Simulation summary

At the r2SCAN+rVV10 level, Au substituting for Ge in cristobalite-like GeSe2 (I-42d) shows a distance from the Au atom to its nearest neighbour, Se (charge +2) of 2.47 Å, a displacement of the Au atom from the lattice site (charge +2) of 1.79 Å, a distance from the Au atom to its nearest neighbour, Se (charge +1) of 2.39 Å, a displacement of the Au atom from the lattice site (charge +1) of 0.45 Å, a distance from the Au atom to its nearest neighbour, Se (charge 0) of 2.48 Å and a displacement of the Au atom from the lattice site (charge 0) of 0.20 Å.